First-principles data

crystal  symmetry  case  theory  result
Ti₅Pb₄  I4/mmm, No. 139  -  BEEF-vdW  density of states within about 0.2 eV of the Fermi level 0.929 states/eV per atom; spin polarisation near the Fermi level -9.11 %; largest spin moment on one atom 0.433 μB
Hf₃S₄SeTe  P3m1, No. 156  +1.6% (0001) biaxial strain  rev-vdW-DF2  density of states within about 0.2 eV of the Fermi level 0.213 states/eV per atom; energy relative to the unstrained cell 5.214 meV/atom; mean in-plane stress, positive in tension 2.108 GPa
MnAlB  Cmmm, No. 65  -  DFT-HSE06  density of states within about 0.2 eV of the Fermi level 0.094 states/eV per atom
KrF₂  Fm3̄m, No. 225  -  rVV10  density of states within about 0.2 eV of the Fermi level 3.146 states/eV per atom; mean Fermi velocity 0.869 10⁵ m/s; energy relative to the P42/mnm structure 622.0 meV/atom